Calculated properties

* reaction Ru(EtCp)(dmpd)* → Ru(EtCp)* + dmpd* on Ru(10-15) precovered with 5.9 O per nm², 1.69 nm² cell, dmpd: 2,4-dimethylpentadienyl: rev-vdW-DF2 (remark: the barrier may be far too high, as the path may not begin at the reactant's lowest pose; the layer rearranges into a higher form than its reference, and a lower one may exist; the search may have missed a lower arrangement of the layer) Ru-C bond length in the transition state (breaking bond) 3.00 Å, rigid-slab imaginary frequency at the first-order saddle point, given as a positive number 78 cm^-1, q_Bader(ads) at the TS 0.18 e, ΔZPE‡ (forward) 0.01 eV
* thermal ALD, film: CoSi₂, starting surface: CoSi₂(110), mixed Co/Si termination, pulse sequence: Co(CO)₃(NO), SiH₄, doses: 10 Pa for 2 s then 100 Pa for 10 s, with 5 s purges: a mean-field microkinetic model on optB88-vdW//rev-vdW-DF2 (worse than guessing on published processes) (remark: this model missed its lab check; the model has no sink for the precursor's carbon, so any that stays limits growth; saturation is unsure, as dense layers rebuild the surface; no growth of CoSi2, with solid Si3N4 favoured; that may be false, as this functional puts deposition too far uphill) net number of Co atoms deposited per unit area per cycle at 100 °C 0.00 atoms/nm², net number of Si atoms deposited per unit area per cycle at 100 °C 0.00 atoms/nm², net number of Co atoms deposited per unit area per cycle at 200 °C 0.00 atoms/nm², net number of Si atoms deposited per unit area per cycle at 200 °C 0.00 atoms/nm², net number of Co atoms deposited per unit area per cycle at 300 °C 0.00 atoms/nm², net number of Si atoms deposited per unit area per cycle at 300 °C 0.00 atoms/nm²
* bilayer of GaSe-type GaInSe2 (Se-Ga-In-Se from the bottom) on SnSe2 in AbC AccA stacking, stacking notation starts at the bottom, capitals mark anions, common in-plane lattice imposed on the layers: HSE06-D3(BJ) on r2SCAN+rVV10 geometries (remark: not checked against measurements) electrostatic potential of the top vacuum region relative to the bottom one -220.8 mV
* gas-phase dissociative ionization e⁻ + AlCl2(iPr-amd) → AlCl2 + iPr-amd⁺ (rearranged) + 2 e⁻, iPr-amd: N,N'-diisopropylacetamidinato: r2SCAN-D4//ωB97X-D3(BJ) (remark: not checked against measurements) 0 K thermochemical limit for the reaction 10.87 eV